Calculated properties

According to r2SCAN+U, Ni2PtF8 in C2/m has a nearest-neighbour bond length d(Pt–F) of 1.94 angstrom and a nearest-neighbour bond length d(Ni–F) of 1.96 angstrom. According to DFT (r2SCAN), Sc3Zn2 intermetallic in P4/mmm has a nearest-neighbour bond length d(Sc–Zn) of 2.88 angstrom and a closest Sc–Sc contact distance of 3.29 angstrom. At the DFT (r2SCAN) level, La2Ru2Sn2C (lanthanum ruthenium tin carbide) in C2/m shows a nearest-neighbour bond length d(Ru–C) of 1.86 angstrom, a nearest-neighbour bond length d(Ru–Sn) of 2.65 angstrom and a nearest-neighbour bond length d(La–C) of 2.84 angstrom. According to r2SCAN+rVV10, Hg3As2Br2 in P-1 has a closest As–As contact distance of 2.46 angstrom, a nearest-neighbour bond length d(Hg–As) of 2.50 angstrom and a nearest-neighbour bond length d(Hg–Br) of 2.59 angstrom. According to DFT (r2SCAN), Rb2KMgF6 (rubidium potassium magnesium fluoride) in I4/m has a nearest-neighbour bond length d(Mg–F) of 1.96 angstrom, a nearest-neighbour bond length d(K–F) of 2.54 angstrom and a nearest-neighbour bond length d(Rb–F) of 2.88 angstrom. At the DFT (r2SCAN) level, Ta3NiRu2 in Cmmm shows a nearest-neighbour bond length d(Ta–Ni) of 2.48 angstrom and a nearest-neighbour bond length d(Ta–Ru) of 2.66 angstrom. At the DFT (r2SCAN) level, CsHB2P2O9 in P21/c shows a nearest-neighbour bond length d(H–O) of 1.04 angstrom, a nearest-neighbour bond length d(B–O) of 1.41 angstrom, a nearest-neighbour bond length d(P–O) of 1.49 angstrom and a nearest-neighbour bond length d(Cs–O) of 3.13 angstrom. According to DFT (r2SCAN), In5GaSn in Imma has a closest Ga–Ga contact distance of 2.66 angstrom, a nearest-neighbour bond length d(In–Ga) of 3.00 angstrom, a closest In–In contact distance of 3.01 angstrom and a nearest-neighbour bond length d(In–Sn) of 3.32 angstrom. According to DFT (r2SCAN), Ag4OF3 in C2/m has a nearest-neighbour bond length d(Ag–O) of 2.13 angstrom and a nearest-neighbour bond length d(Ag–F) of 2.34 angstrom. According to r2SCAN+U, GaCr2VO6 (gallium chromium vanadium oxide) in R3 has a nearest-neighbour bond length d(Ga–O) of 1.92 angstrom, a nearest-neighbour bond length d(Cr–O) of 1.96 angstrom and a nearest-neighbour bond length d(V–O) of 1.97 angstrom. According to DFT (r2SCAN), BaPtIn2Sn intermetallic in I4mm has a nearest-neighbour bond length d(Pt–Sn) of 2.65 angstrom, a nearest-neighbour bond length d(Pt–In) of 2.71 angstrom and a nearest-neighbour bond length d(Ba–Sn) of 3.56 angstrom. According to r2SCAN+rVV10, NiPtS4 (nickel platinum sulfide) in P2/m has a nearest-neighbour bond length d(Ni–S) of 2.27 angstrom and a nearest-neighbour bond length d(Pt–S) of 2.37 angstrom. According to DFT (r2SCAN), KCN5O3 in P2/c has a nearest-neighbour bond length d(N–O) of 1.23 angstrom, a closest N–N contact distance of 1.32 angstrom, a nearest-neighbour bond length d(C–N) of 1.33 angstrom, a nearest-neighbour bond length d(K–O) of 2.85 angstrom and a nearest-neighbour bond length d(K–N) of 3.00 angstrom. According to DFT (r2SCAN), ScNi4Si2 (scandium nickel silicide) in P42/mnm has a nearest-neighbour bond length d(Ni–Si) of 2.28 angstrom and a nearest-neighbour bond length d(Sc–Si) of 2.74 angstrom. According to r2SCAN+U, KPbPu2Cl8 (potassium lead plutonium chloride) in P2/m has a nearest-neighbour bond length d(Pu–Cl) of 2.78 angstrom, a nearest-neighbour bond length d(Pb–Cl) of 2.87 angstrom and a nearest-neighbour bond length d(K–Cl) of 3.06 angstrom. According to r2SCAN+U, Ba2BiNiO6 (barium bismuth nickel oxide) in Fm-3m has a nearest-neighbour bond length d(Ni–O) of 2.01 angstrom, a nearest-neighbour bond length d(Bi–O) of 2.10 angstrom and a nearest-neighbour bond length d(Ba–O) of 2.90 angstrom. According to r2SCAN+rVV10, Cs3TlBi2 in Ibam has a nearest-neighbour bond length d(Tl–Bi) of 3.07 angstrom and a nearest-neighbour bond length d(Cs–Bi) of 3.80 angstrom. At the DFT (r2SCAN) level, RaAu2(SO4)4 in C2/m shows a nearest-neighbour bond length d(S–O) of 1.44 angstrom, a nearest-neighbour bond length d(Au–O) of 2.00 angstrom and a nearest-neighbour bond length d(Ra–O) of 2.80 angstrom. According to DFT (r2SCAN), Zr6B2CS3 in C2/m has a nearest-neighbour bond length d(Zr–C) of 2.36 angstrom, a nearest-neighbour bond length d(Zr–B) of 2.37 angstrom and a nearest-neighbour bond length d(Zr–S) of 2.68 angstrom. At the DFT (r2SCAN) level, BaIr3Zn2 intermetallic in P6/mmm shows a nearest-neighbour bond length d(Ir–Zn) of 2.59 angstrom and a nearest-neighbour bond length d(Ba–Zn) of 3.20 angstrom. According to DFT (r2SCAN), ordered Ta0.5Nb0.5O2 in I41md has a nearest-neighbour bond length d(Ta–O) of 1.95 angstrom and a nearest-neighbour bond length d(Nb–O) of 2.00 angstrom. According to DFT (r2SCAN), Ca3Ag2 intermetallic in Immm has a closest Ag–Ag contact distance of 2.76 angstrom and a nearest-neighbour bond length d(Ca–Ag) of 3.07 angstrom. According to DFT (r2SCAN), Hf2Pt2InBi intermetallic in I-42d has a nearest-neighbour bond length d(Hf–Pt) of 2.72 angstrom, a nearest-neighbour bond length d(Pt–In) of 2.76 angstrom and a nearest-neighbour bond length d(Pt–Bi) of 2.79 angstrom. According to r2SCAN+rVV10, La6Co2N (lanthanum cobalt nitride) in C2/m has a nearest-neighbour bond length d(La–Co) of 2.36 angstrom and a nearest-neighbour bond length d(La–N) of 2.40 angstrom.